Calculated properties

PtFe5 (space group Cmmm) by DFT (PBE) → magnetic moment 2.31 μB per atom
Sn2GeSiO6 (space group R3, rhombohedral) by DFT (PBE) (remark: doubtful: it includes the strain energy of another functional's geometry) → formation energy -1.80 eV per atom
caesium peroxide (space group Immm, orthorhombic) by HSE06@PBE → computed smallest direct gap 3.468 eV
Ti4CuPd (space group P4/mmm, tetragonal) by vdW-DF → density of states within about 0.2 eV of the Fermi level 1.623 states/eV per atom, spin polarisation near the Fermi level 2.15 %, largest spin moment on one atom 0.410 μB
Nb4NaO5F (space group P4/mmm, tetragonal), (001) in-plane biaxial strain of +2%, no out-of-plane cell relaxation by r2SCAN meta-GGA → density of states within about 0.4 eV of the Fermi level 0.210 states/eV per atom, energy relative to the unstrained cell 15.62 meV/atom, mean in-plane stress, positive in tension 9.592 GPa
strontium aluminum niobate (space group P4/mmm, tetragonal), +1.6% equibiaxial strain in (001) by PBE0@PBE → computed band gap 3.22 eV
hydrogen (space group Cmmm, orthorhombic), [010]–[100] shear strain: +2.25% by rev-vdW-DF2 → energy relative to the unstrained cell 0.043 meV/atom, shear stress 0.033 GPa
PbZrBa2O6 (space group P4/mmm, tetragonal) by MACE-MPA-0 (machine-learned potential) → bulk modulus 119 GPa